First-principles data

Crystal & Space group & System & Functional & Remark & Result \\
\hline
elementary step CHCCHCH(O)CCHC* + * → CHCCH(O)CHCCH* + C* on Rh(100) & - & - & optB88-vdW//rev-vdW-DF2 & the same calculation in rev-vdW-DF2 missed its lab check & activation energy from the adsorbed reactant 1.05 eV \\
ScI3* dissociation to ScI2* and I* on the Al/Sc-terminated Al3Sc(111) surface at a preadsorbed Al coverage of 16.4 nm⁻² & - & in-plane cell area 1.16 nm² & harmonic transition-state theory on optB88-vdW//rev-vdW-DF2 & the same calculation in rev-vdW-DF2 missed its lab check on clean surfaces' barriers; the surface itself rearranges; the barrier may be too high, as the path starts above the reactants' lowest state; the saddle has no imaginary mode on a rigid slab; the saddle is mainly another motion than the bond's breaking; may be too fast, as any rise to the separated fragments isn't counted & log10 of the forward rate constant in s⁻¹ at 200 °C 3.5; log10 of the forward rate constant in s⁻¹ at 300 °C 5.0; log10 of the forward rate constant in s⁻¹ at 400 °C 6.1 \\
bare rutile GeO2(110) & - & etch step *OH + *OH → *O + H2O(g) (H2O forming from OH and a neighbouring OH; once the site has reacted with 2 HCl), 1.07 nm² cell & rev-vdW-DF2//r2SCAN+rVV10 & not checked against measurements; other bonds change too; sensitive to the slab's thickness; the initial surface may have a lower form & reaction energy (to the separated products, at the best site found) 2.04 eV \\
Ta at the Σ13 (510)[001] symmetric tilt grain boundary in fcc Cu & - & substituting for Cu, 1.02 solute atoms per nm² & LAK + Landauer transport & the same calculation in r2SCAN missed its lab check on pure metals' clean boundaries; may not be converged & additional specific resistance due to the solute 0.172 fΩ m²; specific resistance 0.287 fΩ m²; mean electron reflection probability 24.4 %; Landauer G/A 0.8508 ×10¹⁵ S/m² \\
amorphous gallium-zinc oxide (1:1 Ga:Zn) & - & O atom (of a hydroxyl; neighbours Ga at 1.92 Å (which has 4 O), Ga at 1.95 Å (4 O); H at 0.974 Å; 0.97 Å from the defect) at an O vacancy holding two H (charge +2; as one H on metal and a hydroxyl; the missing O was bonded to 2 Ga and 1 Zn; nearest metals Ga at 1.9 Å, Ga at 1.9 Å, Ga at 3.5 Å, Zn at 3.8 Å and Ga at 3.8 Å) & HSE06 ΔSCF on r2SCAN geometries & a learned potential made the glass; includes a lasting rearrangement of the glass; without the cell's charged background, about 0.2 eV higher per unit of positive charge & core-electron binding energy shift ΔCEBE of O 1s from the O mean in the defect-free film 1.94 eV \\
hafnium zirconate (HfZrO4) & Pc, monoclinic & W(Hf) center, polar orthorhombic phase, Hf and Zr in alternate (001) planes, charge 0, spin 1, about C1 symmetry, nucleus: Hf with 7 O at 2.03 to 2.26 Å, 3.5 Å from the atom with the most spin & DD-PBE0 on HSE06 geometries & - & ∫(ρ↑ − ρ↓) dV over the atom's Voronoi cell 0.004 electrons \\
gas-phase reaction ScCl3 + PH3 → Sc(PH2)Cl2 + HCl & - & - & collision-limit rate theory on CCSD(T)//ωB97X-D3(BJ) & the same calculation in ωB97M-V missed its lab check on rates; no saddle was found, and the real rate may be far lower & log10 of the upper-bound bimolecular rate constant in cm³/(molecule·s) at 100 °C (high-pressure limit) -30.3; log10 of the upper-bound bimolecular rate constant in cm³/(molecule·s) at 200 °C (high-pressure limit) -25.6; log10 of the upper-bound bimolecular rate constant in cm³/(molecule·s) at 300 °C (high-pressure limit) -22.5; log10 of the upper-bound bimolecular rate constant in cm³/(molecule·s) at 400 °C (high-pressure limit) -20.4 \\
S solute at the Σ5 (310)[001] STGB in bcc W & - & interstitial site, solute coverage 6.3 atoms/nm² & LAK + Landauer transport & the same calculation in r2SCAN missed its lab check on pure metals' clean boundaries; the solute changed the boundary's structure; may not be converged & additional specific resistance due to the solute 1.45 fΩ m²; specific resistance 2.73 fΩ m²; mean electron reflection probability 67.7 %; Landauer G/A 0.2477 ×10¹⁵ S/m² \\
cubic gallium monoarsenide (GaAs) & F-43m, cubic & perfect dislocation of pure screw character, Burgers vector 1/2⟨110⟩, line along ⟨110⟩, core structure: shuffle set, in the middle of a six-membered ring, dipole array with cores 20 Å apart & dielectric-dependent r2SCAN hybrid on r2SCAN geometries & the same calculation in r2SCAN missed its lab check; the lowest core is split in two, so its energy depends on the cell & core energy relative to the lowest-energy core structure in r2SCAN 0.077 eV/Å \\
Si0.5Ge0.5(001)-(2×1) at the Si in-plane lattice parameter (ε = −2.0%), otherwise clean & - & reaction SiHCl* → SiCl* + H* (decomposition of an adsorbed fragment; the group's H moves to a surface Si atom that is two bonds from its site) bridging the two atoms of one dimer (Si and Si), A = 2.36 nm² per surface cell & transition-state theory on r2SCAN+rVV10 & this method missed its lab check on barriers; one random arrangement of the alloy & log10 k (k in s⁻¹) at 400 °C 4.9; log10 k (k in s⁻¹) at 600 °C 6.8; log10 k (k in s⁻¹) at 800 °C 8.0; log10 k (k in s⁻¹) at 1000 °C 8.9 \\
amorphous In-Ga-Zn oxide (In:Ga:Zn = 1:1:4) & - & O atom (bonded to 2 In and 2 Zn at 1.92 to 2.21 Å), defect-free, quenched sample 6 & HSE06 on r2SCAN geometries & such values missed their lab check; a learned potential made the glass & ¹⁷O quadrupolar coupling constant C_Q 2.02 MHz \\
(0001)-oriented β-Si3N4 with 6.0 NH2 and 6.0 NH surface species per nm² & - & gain peak (mostly the N-H stretch of weakly hydrogen-bonded NH2 bonded to Hf and Si; the higher in wavenumber of 2 such) in the infrared difference spectrum (after less before, reacting groups only, field normal to the surface, 20 cm-1 line width) of the step N-H* + HfI4 → N-HfI3* + HI, in-plane cell area of 1.5 nm² & r2SCAN+rVV10 & such values missed their lab check in r2SCAN+rVV10; the product may have lower forms & wave number (harmonic) 3490 1/cm \\
gas-phase dissociative electron attachment e⁻ + MoF5(hmds) → MoF4(hmds)⁻ + F & - & hmds: bis(trimethylsilyl)amido & B2GP-PLYP-D3(BJ)//ωB97X-D3(BJ) & not checked against measurements & minimum energy thermochemically required for the reaction at 0 K 0.84 eV \\
gas-phase reaction Nb(NH2)2Cl3 + NH3 → Nb(NH2)3Cl2 + HCl & - & - & CCSD(T)//ωB97X-D3(BJ) & the same calculation in ωB97M-V missed its lab check on transition metals' reaction enthalpies & H(products) − H(reactants) at 298 K 55.8 kJ mol⁻¹ \\
gas-phase reaction [AlMe2(OAc)]2 → 2 AlMe2(OAc) & - & - & a collision-limit estimate on ωB97M-V//PBE0-D3(BJ) & not checked against measurements & log10 k_∞ (s⁻¹), upper bound, 200 °C 5.2; log10 k_∞ (s⁻¹), upper bound, 300 °C 7.5; log10 k_∞ (s⁻¹), upper bound, 400 °C 9.1 \\
amorphous ZrO2 on amorphous SiO2 & - & Si atom (bonded to 4 O at 1.59 to 1.71 Å; 2.1 Å from the defect's centre; 1.6 Å into the amorphous SiO2 from the interface) at an O vacancy (charge +2; 0.3 Å into the amorphous ZrO2 from the interface) in a stack & HSE06 ΔSCF & atoms' shifts narrowly missed their lab check; one small model of the interface; includes a wider rearrangement of the stack; atoms move off their sites; the frozen core made Si's shifts 12% too large in test molecules & Si 2p core-electron binding energy shift (ΔCEBE), zeroed at the interior average of the amorphous SiO2 film without the defect 1.44 eV \\
amorphous In-Ga oxide (In:Ga = 2:1) & - & O atom (bonded to 2 In and 1 Ga; to 3 In and 1 Ga without the defect; 3.31 Å from the defect) at an O vacancy holding two H (charge +2; as one H on metal and a hydroxyl; the missing O was bonded to 1 In and 2 Ga; nearest metals Ga at 1.8 Å, Ga at 2.0 Å, In at 2.6 Å, In at 3.3 Å and In at 3.3 Å) & r²SCAN & such values missed their lab check; a learned potential made the glass; includes a lasting rearrangement of the glass & ¹⁷O quadrupolar coupling constant C_Q -3.23 MHz; EFG tensor asymmetry 0.77 \\
alpha-Al2O3 & R-3c & C on O's site next to interstitial Cu, charge +1, spin 1, about C1 symmetry, nucleus: Cu with 1 C at 1.89 Å, 5 O at 1.98 to 2.11 Å and 2 Al at 2.21 to 2.27 Å, part of the defect, 1.89 Å from the atom with the most spin & r2SCAN on HSE06 geometries & transition-metal guests' couplings missed their lab check; much of the isotropic part may be the PAW potential's error; the orbital term is left out, and may be large & ⁶³Cu isotropic hyperfine constant 141 MHz \\
(101) surface of α-cristobalite SiO2 with a single-silanol density of 4.9 nm⁻² & - & surface O atom (bonded to H and Si, and to Hf of the adsorbate; level with the adsorbate-free surface's top heavy atom) beside the adsorbed product of the step O-Hf(NEtMe)3* + H2S → O-Hf(NEtMe)2(SH)* + HNEtMe (earlier: Hf(NEtMe)4 binds at O-H and loses NEtMe as HNEtMe), adsorption density 0.61 nm⁻² & r2SCAN ΔSCF on r2SCAN+rVV10 geometries & its lab check passed, but had no case like this; the product may have lower forms & BE(O 1s) relative to E_vac of the surface prior to adsorption (single-line experimental calibration) 538.93 eV; O 1s core-level shift with respect to the substrate line 0.96 eV; initial-state component of the O 1s binding energy shift with respect to the substrate line 0.87 eV; O 1s core-level shift from the substrate line (final-state part only) 0.09 eV \\
cubic boron monophosphide (BP) & F-43m, cubic & Ga_P substitutional defect at a 30° Shockley partial with B core, Burgers vector 1/6⟨112⟩, line along ⟨110⟩, glide plane (111), core structure: glide set, with its core atoms paired along the line, one defect per 12.8 Å of line & r²SCAN & this method missed its lab check in Si & binding energy to the dislocation (positive = attractive) at a Fermi level 0.15 eV above the VBM 1.19 eV; binding energy to the dislocation (positive = attractive) at a Fermi level 1.15 eV above the VBM 0.41 eV \\
HfN & Fm-3m & La on Hf's site, rich limits set by the pure elements or spontaneous vacancies, ignoring other compounds & PBEsol on r2SCAN geometries & not checked against measurements & La impurity formation energy in the Hf-rich limit, referenced to bulk La 1.80 eV; La impurity formation energy in the N-rich limit, referenced to bulk La -0.10 eV \\
Hf(NMe2)4 adsorbed on AlN(0001), with OH on three in four of the top Al atoms and H2O on the rest & - & coverage 1.00 per nm², reacted: HfC8H26N4 (with H2 from the surface, on O), 1 C-H bond opened and 1 N-H bond formed & r2SCAN+rVV10 & not checked against measurements; the slab has an unscreened polarization field; the surface is metastable, as it has a lower form; other products may be lower & reactive adsorption energy relative to the gas-phase molecule (negative = exothermic) -2.19 eV \\
MoO2Cl2* + Al* → MoO2Cl* + AlCl* on Mo(321) (5.4 Al/nm² precoverage) & - & in-plane cell area 1.11 nm² & optB88-vdW//rev-vdW-DF2 & the same calculation in rev-vdW-DF2 missed its lab check on clean surfaces' barriers & change in transition-state energy from the clean surface, with both energies relative to the gas 1.15 eV \\
gaseous Cu(nacnac)(OH2) & - & name: aqua(N,N'-dimethyl-2,4-pentanediiminato)copper & binary-encounter-Bethe (BEB) theory on Hartree-Fock orbitals with an ωB97M-V threshold & not checked against measurements & electron-impact ionisation rate coefficient for Maxwellian electrons at kT = 2 eV 1.7e-15 m³/s; electron-impact ionisation rate coefficient for Maxwellian electrons at kT = 3 eV 8.1e-15 m³/s; electron-impact ionisation rate coefficient for Maxwellian electrons at kT = 5 eV 3.9e-14 m³/s; electron-impact ionisation rate coefficient for Maxwellian electrons at kT = 10 eV 1.8e-13 m³/s \\
cubic carborundum (SiC) & F-43m, cubic & Ga_Si at the perfect screw dislocation, Burgers vector 1/2⟨110⟩, line along ⟨110⟩, core structure: glide set, reconstructed with a double period, one defect per 12.3 Å of line & HSE06 on r2SCAN geometries & the same calculation in r2SCAN missed its lab check in Si & binding energy to the dislocation (positive = attractive) at a Fermi level 0.49 eV above the VBM 1.77 eV; binding energy to the dislocation (positive = attractive) at a Fermi level 2.23 eV above the VBM 0.58 eV \\
rutile TiO2 & P42/mnm & Ga on Ti's site next to a vacancy of O, charge 0, spin 1/2, about C1 symmetry, nucleus: Ti with 6 O at 1.86 to 2.03 Å, 2.83 Å from the atom with the most spin & r2SCAN on HSE06 geometries & hardly checked against measurements for such a metal; the defect's images may have set the spin's place; the orbital term is left out, and may be large; in a test radical the isotropic part was over 25% off the all-electron value & ⁴⁷Ti anisotropic hyperfine coupling b (A∥ = a + 2b) -1.62 MHz \\
m-hafnium dioxide & - & nearest-neighbor Ta(Hf)–Mg(Hf) pair, charge -2, spin 1/2, about C1 symmetry, nucleus: Mg with 6 O at 2.04 to 2.26 Å, part of the defect, 3.15 Å from the atom with the most spin & HSE06 & the isotropic part lacks core polarization & magnesium-25 hyperfine interaction along the principal axis of weakest coupling -1.07 MHz; ²⁵Mg HFC principal component A_ii (middle in magnitude) -1.08 MHz; principal value of A(²⁵Mg) with the greatest magnitude -1.50 MHz \\
amorphous indium-zinc oxide (1:2 In:Zn) & - & O atom (bonded to 1 In and 3 Zn; 2.81 Å from the defect) at interstitial H (charge +1; as a hydroxyl; nearest metals Zn at 2.3 Å, Zn at 2.4 Å, In at 2.5 Å, Zn at 2.5 Å and Zn at 2.6 Å) & LAK on r2SCAN geometries & such values missed their lab check; a learned potential made the glass & ¹⁷O quadrupolar coupling constant C_Q -1.36 MHz \\
near-interface As vacancy in HfO2/GaAs(110) & - & d = 0.9 Å from interface 1 on the GaAs side, upper GaAs (110) face contacting HfO2, 3×Ga + 1×Hf coordination & r²SCAN & one site in one model; a metastable level in HSE06; includes a wider rearrangement of the stack; not converged with the cell's size; the same calculation in HSE06 missed its lab check & E_t − E_v (+1/0), GaAs 0.52 eV; E_t − E_v (0/-1), GaAs 0.26 eV \\
cobalt segregated at the Mo(110)∥Si-terminated 3C-SiC(111) coincidence interface & - & 0.84 nm² of interface per solute atom, surface cell ratio 6:5, relative rotation 19.5°, residual SiC strain 2.3% / 0.2% & RPBE & the same calculation in r2SCAN missed its lab check; an idealized interface, with no sites tried inside the SiC; includes a transfer of charge that parted faces wouldn't have & solute-induced change in the work of separation per solute atom in the Rice-Wang model, solute on the SiC side after fracture (negative = embrittling) -0.03 eV \\
oxidation of the Si-Si bond in the Si(OH)3-Si(SiH3)2GeH3 cluster (a model for SiGe) by the HO2⁻ anion in aqueous medium & - & 3 extra explicit H2O, [etchant] = 1 M, multistep oxidation pathway & r2SCAN-D4/SMD//B3LYP-D4 & this method missed its lab check & free energy of the pre-reaction complex with respect to the isolated reactants at 25 °C -23.6 kJ mol⁻¹; ΔG of TS1 for Si-O bond formation at 25 °C with respect to the separate reactants 18.8 kJ mol⁻¹; ΔG(INT) vs. separated reactants (adduct, 25 °C) -10.3 kJ mol⁻¹; ΔG(isolated reactants → TS2) at 25 °C (Si-O formation, Si-Si and O-O cleavage and 2 H transfers in TS2) -14.1 kJ mol⁻¹; Gibbs energy ΔG of the post-reactive complex relative to the reactants at infinite separation (25 °C) -520.9 kJ mol⁻¹ \\
Si-rich a-SiN:H with 13 at.% H (Si52N56H16 model) & - & reaction Si-H + H2 → Si-H + H2 of one molecule with one Si-H bond, at one 1.5 Å bond picked for a low transition state, with the attacked Si bonded to 1 H, 1 N and 2 Si, and the leaving H to 1 Si & rev-vdW-DF2 on r2SCAN+rVV10 geometries & barely checked against measurements; the glass is a bond-switching model; probably about 0.2 eV too low, to judge by coupled cluster on molecules; a higher saddle may lie on the way & E_TS (vs. free gas + empty glass) 2.25 eV; activation energy E_a from the lowest-energy pre-reaction state at the bond 0.88 eV \\